First-principles data

When Ti substituting for Nb in Hf2NbC3 in P-3m1 (1 in 4) is calculated with rev-vdW-DF2 (remark: doubtful: it includes the strain energy of another functional's geometry), the energy of substitution is -0.49 eV.

We ran SevenNet-0 (machine-learned potential) on a Sn atom occupying an Al lattice site (Sn_Al) in AlB2 (aluminium diboride) in P6/mmm (1 in 8) (remark: doubtful: it relaxed to a cell whose proportions differ from the given one's by over 8%) and found that its energy of substitution is 2.76 eV.

We ran SevenNet-l3i5 (machine-learned potential) on an Ag atom occupying a Pd lattice site (Ag_Pd) in Cu13Pd2 in P-1 (1 in 4) and found that its energy of substitution is 0.70 eV.

We ran LDA on In substituting for Cd in CdHgS2 in I-42d (1 in 8) (remark: doubtful: it includes the strain energy of another functional's geometry) and found that its energy of substitution is 0.33 eV.

We ran PET-OMAD-S (machine-learned potential) on an As atom occupying a Si lattice site (As_Si) (site 4 of 4) in NbSi8W3 in P4/mmm (1 in 32) and found that its energy of substitution is 0.35 eV.

When a Te atom occupying a Sb lattice site (Te_Sb) (site 1 of 3) in ordered InP0.625Sb0.375 in P1 (1 in 6) is calculated with PBEsol (remark: doubtful: it relaxed to a cell whose proportions differ from the given one's by over 8%), the energy of substitution is -0.08 eV.

When a Sc atom occupying a Nb lattice site (Sc_Nb) (site 1 of 2) in beta-bismuth orthoniobate (1 in 4) is calculated with BEEF-vdW (remark: doubtful: it includes the strain energy of another functional's geometry), the energy of substitution is 1.73 eV.

We ran rev-vdW-DF2 on In substituting for Te in Te in Pm-3m (1 in 64) (remark: doubtful: it includes the strain energy of another functional's geometry) and found that its energy of substitution is -0.73 eV.

When Ta substituting for V (site 4 of 4) in HfV8Mo3 in P3m1 (1 in 24) is calculated with PET-OMat-S (machine-learned potential), the energy of substitution is 0.56 eV.

We ran r2SCAN on a Sn atom occupying an In lattice site (Sn_In) (site 1 of 3) in In8PdY2 in P4/mmm (1 in 24) and found that its energy of substitution is 0.09 eV.

When a Sb atom occupying an As lattice site (Sb_As) in AsPdY in P4/nmm (1 in 8) is calculated with rev-vdW-DF2 (remark: doubtful: it includes the strain energy of another functional's geometry), the energy of substitution is 0.65 eV.

When a Na atom occupying a Sn lattice site (Na_Sn) in stannite copper cadmium tin selenide (1 in 4) is calculated with HSE06 (remark: doubtful: it includes the strain energy of another functional's geometry), the energy of substitution is 2.28 eV.

We ran PBEsol on F substituting for O (4-fold site) in HgWO4 in C2/c (1 in 16) and found that its energy of substitution is 0.32 eV.

We ran r2SCAN+D3(BJ)-ATM+SOC on a Rh atom occupying a Te lattice site (Rh_Te) in hexagonal gallium monotelluride (1 in 16) (remark: doubtful: it includes the strain energy of another functional's geometry) and found that its energy of substitution is 2.42 eV.

We ran HSE06 on a Si atom occupying an In lattice site (Si_In) (next to 2 Ga and 10 In) in GaIn6 in C2/m (1 in 24) (remark: doubtful) and found that its energy of substitution is 1.11 eV.

When a P atom occupying a S lattice site (P_S) in Au3CsS2 in P-3m1 (1 in 12) is calculated with PBEsol, the energy of substitution is 1.44 eV.

When a Pb atom occupying an Al lattice site (Pb_Al) (site 3 of 3) in Al3Au8 in R-3c (1 in 12) is calculated with vdW-DF-cx (remark: doubtful: it includes the strain energy of another functional's geometry), the energy of substitution is 2.23 eV.

When an Y atom occupying an Au lattice site (Y_Au) in A15 AuTa3 (1 in 8) is calculated with BLYP (remark: doubtful: it includes the strain energy of another functional's geometry), the energy of substitution is 1.72 eV.

We ran PBEsol on an In atom occupying a Ga lattice site (In_Ga) (site 2 of 3) in AgGa4Ge3Sr2 in C222 (1 in 12) and found that its energy of substitution is 0.37 eV.

When Ag substituting for Si in FeSi2 in P4/mmm (1 in 16) is calculated with r2SCAN+SOC (remark: doubtful: it includes the strain energy of another functional's geometry), the energy of substitution is 1.64 eV.

We ran HSE06 on V substituting for Ti in TiCu2Al in Fm-3m (1 in 8) (remark: doubtful: it includes the strain energy of another functional's geometry) and found that its energy of substitution is 0.52 eV.

When a P atom occupying a Se lattice site (P_Se) (site 2 of 2) in InScSe2 in R3m (1 in 14) is calculated with r2SCAN, the energy of substitution is 1.57 eV.

We ran SCAN+rVV10 on an Al atom occupying a Ga lattice site (Al_Ga) (site 2 of 2) in As2Ga3InSb2 in C2 (1 in 12) (remark: doubtful: it includes the strain energy of another functional's geometry) and found that its energy of substitution is -0.29 eV.

When a B atom occupying a Ga lattice site (B_Ga) (site 1 of 2) in GaIn2Sb3 in P3m1 (1 in 8) is calculated with r2SCAN, the energy of substitution is 2.52 eV.